According to r²SCAN+rVV10 with HSE06 band edges, WSe2 on In2Se3-oct (remark: unreliable, as it has next to no gap) has a conduction band offset (WSe2 relative to In2Se3-oct) of 1.647 eV.

At the r²SCAN+rVV10 with HSE06 band edges level, monolayer HfS3 stacked on monolayer MoS2 shows a conduction band offset (HfS3 relative to MoS2) of -0.461 eV.